1. orthorhombic B₂SbP [Pmc2₁]: DFT (r2SCAN) hole mass (harmonic mean over directions) 0.314 m_e
2. monoclinic Cs₂SnGeCl₂Br₄ [Cm], m/n superlattice, m = 1, n = 1: TM hole mass (harmonic mean over directions) 0.069 m_e
3. monoclinic Ga₄Se₃STe₂ [Cm]: DFT-PBEsol hole mass (harmonic mean over directions) 0.388 m_e
4. tetragonal SrLiCuO₂ [P-4m2], m/n superlattice, m = 2, n = 2: hybrid DFT (HSE06) (remark: doubtful: two programs disagree under PBEsol) hole mass (harmonic mean over directions) 5.880 m_e